compound  system  functional  remark  result
pair of neutral La and Pb atoms in vacuum  head-on impact, CM-frame energies, lowest electronic state obtained  scalar-relativistic MP2  not checked against measurements; less sure, as one determinant describes the pair poorly  distance of closest approach (at 1000 eV) 0.793 Å
pair of neutral Os and Ir atoms in vacuum  head-on impact, CM-frame energies, lowest electronic state obtained  scalar-relativistic CCSD(T)  not checked against measurements; lacks spin-orbit coupling, which matters here  distance of closest approach (at 1 eV) 1.781 Å; distance of closest approach (at 3 eV) 1.723 Å; distance of closest approach (at 10 eV) 1.602 Å; distance of closest approach (at 30 eV) 1.438 Å; distance of closest approach (at 100 eV) 1.218 Å; distance of closest approach (at 300 eV) 1.001 Å